Simulation summary

Within r2SCAN meta-GGA, CaLa3S4 (calcium lanthanum sulfide) in Cmmm, #65 is found to have a reflectance (450 nm) of 15 %, a reflectance (550 nm) of 16 %, a reflectance (633 nm) of 29 % and a reflectance (650 nm) of 36 %.

Within r2SCAN meta-GGA, Ca2Pt3AuZn4 intermetallic in P-4m2, #115 is found to have a reflectance (450 nm) of 57 %, a reflectance (550 nm) of 65 %, a reflectance (633 nm) of 64 % and a reflectance (650 nm) of 64 %.